Computed values

[r²SCAN] amorphous Ga2O3, Ga atom (neighbours O at 1.80, 1.90 and 1.91 Å; H at 1.92 Å; nearest metal Ga at 2.77 Å; 1.62 Å from the defect) with the most spin in its sphere at an O vacancy holding one H (charge 0; as H on metal; the missing O was bonded to 4 Ga; nearest metals Ga at 1.6 Å, Ga at 2.0 Å, Ga at 2.2 Å, Ga at 2.2 Å and Ga at 3.3 Å) (remark: a learned potential made the glass; it may ionize in a larger cell; this form is never the stable one in HSE06): s-orbital spin population in the atom's PAW sphere = 0.099 electrons, p contribution to the atom's net spin in its projector augmented-wave (PAW) sphere = 0.086 electrons, d-orbital spin population in the atom's PAW sphere = 0.006 electrons
[LAK ΔSCF on r2SCAN geometries] amorphous InGaZnO4 (cooled at 270 K/ps), In atom (neighbours O at 2.16, 2.17, 2.19 and 2.28 Å; H at 1.76 Å; nearest metal Zn at 3.07 Å; 1.76 Å from the defect) at interstitial H (charge -1; as H on metal; nearest metals In at 1.8 Å, Zn at 2.1 Å, In at 2.8 Å, Ga at 3.1 Å and Zn at 3.3 Å) (remark: not checked against measurements; a learned potential made the glass; usually not the lowest form at this charge; includes a lasting rearrangement of the glass; without the cell's charged background, about 0.2 eV higher per unit of positive charge): XPS chemical shift ΔEb of the In 3d level relative to its mean in the defect-free film = 0.05 eV
[harmonic transition-state theory on optB88-vdW//rev-vdW-DF2] CH₃C(CH₂)CH₃* → CH₃C(CH₂)CH₂* + H* on Mo(111) (remark: the same calculation in rev-vdW-DF2 missed its lab check on barriers): log10 of the forward rate coefficient in s⁻¹ at 200 °C = 11.4, log10 of the forward rate coefficient in s⁻¹ at 300 °C = 11.7, log10 of the forward rate coefficient in s⁻¹ at 400 °C = 11.9, log10(k_rev/s⁻¹) at 300 °C, per site at unit coverages = 6.8, log10 of the reactive sticking probability at 300 °C = 0.0
[r2SCAN+rVV10//rev-vdW-DF2] scission of surface-bound CCHC into surface-bound CHC and a carbon adatom on Ru(0001) (remark: the same calculation in rev-vdW-DF2 missed its lab check): transition-state energy relative to the adsorbed reactant = 0.86 eV
[r2SCAN+rVV10] SnF₄ (001), top Sn atom (originally bonded to 6 F) carrying 2 Cl (the surface has 2 F fewer), 1.65 nm² surface cell (remark: a state may be metastable): Sn Bader charge = 2.55 e, total ligand charge by Bader partitioning = -0.93 e, Sn atom outward displacement = 0.47 Å, minimum bond length of the Sn atom to the surface = 2.07 Å, number of bonds still linking the Sn atom to the surface = 4
[r2SCAN+rVV10] wurtzite AlN with Sb on 8.33% of the cation sites, stress-free, one quasi-random Al44Sb4N48 cell (remark: this method missed its lab check): basal-plane high-frequency permittivity ε∞,11, 3 ∥ c = 4.99, extraordinary component of the high-frequency dielectric tensor, E ∥ c = 5.15
[PBEsol on HSE06 geometries] β-Si₃N₄, interstitial Fe atom (Feᵢ), charge 0, spin 1, about S6 symmetry, nucleus: Si with 4 N at 1.73 to 1.75 Å, 2.77 Å from the atom with the most spin, mean of 6 alike: spin density integrated over the atom's Voronoi cell = -0.014 electrons
[r2SCAN + spin-orbit coupling + Boltzmann transport with a constant mean free path] BaPd₂As₂ (space group No. 139), relaxed using the r2SCAN functional (remark: the same calculation in r2SCAN missed its lab check; a component's sign depends on the scattering that is assumed; so anisotropic that a polycrystal's value can lie far from the mean): initial slope dρ_H/dB of the ordinary Hall resistivity for B ∥ a at 295 K (negative if electron-like) = 0.057 ×10⁻¹⁰ m³/C, initial slope dρ_H/dB of the ordinary Hall resistivity at 295 K for B ∥ c (negative if electron-like) = 3.37 ×10⁻¹⁰ m³/C, ordinary Hall coefficient R0 in the weak-field limit at 295 K, averaged over directions (negative for electron-like carriers) = 1.16 ×10⁻¹⁰ m³/C
[HSE06 ΔSCF on r2SCAN geometries] amorphous oxide of In and Ga in the atomic ratio 3:1, In atom (neighbours O at 2.07, 2.10, 2.11, 2.19 and 2.23 Å; nearest metal In at 3.22 Å; 2.44 Å from the defect) at interstitial H (charge +1; as a hydroxyl; nearest metals In at 2.4 Å, Ga at 2.6 Å, In at 2.7 Å, In at 2.9 Å and Ga at 3.2 Å) (remark: not checked against measurements; a learned potential made the glass; without the cell's charged background, about 0.2 eV higher per unit of positive charge): XPS chemical shift ΔEb of the In 3d level relative to its mean in the defect-free film = 0.71 eV
[transition-state theory on rev-vdW-DF2//r2SCAN+rVV10] amorphous SiO2 with 4.1 OH per nm², MoCl5 adsorbed on a full inhibitor layer of 1,2,4-triazole (bound by triazole + OH* → C2H2N3* + H2O; 3.4 per nm²), 1.45 nm² cell (remark: not checked against measurements; one patch of a glass that a learned potential made; the slab has a lower form; with estimated vibrations): Arrhenius Ea for molecular desorption at 400 °C = 1.27 eV, log10 of the rate coefficient for molecular desorption in s⁻¹ at 250 °C = 6.4, log10 of the rate coefficient for molecular desorption in s⁻¹ at 400 °C = 9.1, log10 of the rate coefficient for molecular desorption in s⁻¹ at 550 °C = 10.8
[r2SCAN with semicore states] amorphous In-Ga-Zn-O (In:Ga:Zn = 2:1:1), O atom (bonded to 2 In and 1 Ga at 1.94 to 2.22 Å), no defects, quench #6 (remark: such values missed their lab check; a learned potential made the glass): ¹⁷O C_Q = 2.90 MHz
[GGA-PBEsol] Mo₃S₄ (space group No. 148), relaxed using the r2SCAN functional: ⟨vF⟩ = 2.00 ×10⁵ m/s
[DD-RSH-CAM] CdI2-type HfS₂, interstitial Zn atom (Znᵢ) (remark: a further charge may be stable; a lower state may be missing; this method missed its lab check): highest stable charge state = 2 e, lowest stable defect charge state = 0.00 e
[r2SCAN ΔSCF] c-Si, H–O complex (Hᵢ–Oᵢ), charge -1, atom: Si with 1 H at 1.63 Å, 1 O at 1.68 Å and 3 Si at 2.33 Å, 1.6 Å from the defect (remark: such values missed their lab check; one k-point can split like atoms by about 0.3 eV; the frozen core may make Si's shifts 10 to 20% too large; it gave Si-H's shift the wrong sign): Si 2p binding energy shift with respect to the pristine bulk = -0.35 eV
[ωB97X-D3(BJ)] gaseous Ti(OiPr)⁺, triplet, cation of: isopropoxotitanium: Ti–O separation = 1.712 Å
[binary-encounter-Bethe (BEB) theory on Hartree-Fock orbitals with an ωB97M-V threshold] gaseous TiF2Cl, name: chlorodifluorotitanium (remark: not checked against measurements; Hartree-Fock's electronic state may differ from DFT's; may be too high, from the shift of the highest orbital): rate coefficient for ionization by electron impact (Maxwell–Boltzmann distribution, k_BT_e = 2 eV) = 3e-16 m³/s, rate coefficient for ionization by electron impact (Maxwell–Boltzmann distribution, k_BT_e = 3 eV) = 2.2e-15 m³/s, rate coefficient for ionization by electron impact (Maxwell–Boltzmann distribution, k_BT_e = 5 eV) = 1.3e-14 m³/s, rate coefficient for ionization by electron impact (Maxwell–Boltzmann distribution, k_BT_e = 10 eV) = 6.1e-14 m³/s